DFT results

Q: What does DD-RSH-CAM give for the neutral oxygen interstitial in orthorhombic Ca₂Cl₅Rb (space group Immm) (calculated in a cell of 32 atoms)?
A: The theoretical maximum gap around the Fermi energy is 8.156 eV and the theoretical electronic gap between occupied and empty levels is 8.156 eV.